Crystal, Case, Functional, Remark, Result
the reaction CH3N(CH)CH2* → CH3NCH2* + CH* on Al-terminated Ni2Al3(10-11), -, rev-vdW-DF2, this method missed its lab check, activation barrier from the adsorbed reactant 1.03 eV
the gas-phase ligand exchange Ir(acac)(cod) + Al(CH3)2Cl → Ir(cod)Cl + Al(acac)(CH3)2, "acac: acetylacetonate, cod: 1,5-cyclooctadiene", PW6B95-D3(BJ)//ωB97X-D3(BJ), not checked against measurements, reaction enthalpy at 298 K -33.3 kJ/mol
a-InGaZnO (In:Ga:Zn = 4:1:1), "O atom (bonded to 2 In and 1 Ga; 3.68 Å from the defect) at an O vacancy holding one H (charge -1; as H on metal; the missing O was bonded to 4 In; nearest metals In at 1.9 Å, In at 1.9 Å, In at 2.2 Å, In at 2.7 Å and In at 3.9 Å)", DFT-r2SCAN, "not checked against measurements; a learned potential made the glass; it may ionize in a larger cell; metals trap two of the electrons, and in HSE06 such forms are almost never as stable as charge +1; without the cell's charged background, about 0.2 eV higher per unit of positive charge; with the core hole its sign may differ", initial-state O 1s binding-energy shift (relative to its element's mean in the defect-free film) -0.20 eV; initial-state O 1s binding-energy shift (relative to the same atom without the defect) -0.26 eV
the reaction SiCl4* → SiCl3* + Cl* on Si-terminated tetragonal WSi2(112) precovered with 2.4 O per nm², 1.24 nm² cell, optB88-vdW//rev-vdW-DF2, "the same calculation in rev-vdW-DF2 missed its lab check on clean surfaces' barriers; the layer rearranges into a lower form than its reference; the layer has a lower arrangement that the search missed; counts from the reactant's rearranged layer; the top may be too high, as its layer is in a higher form than the reactant's", activation barrier from the adsorbed reactant 0.97 eV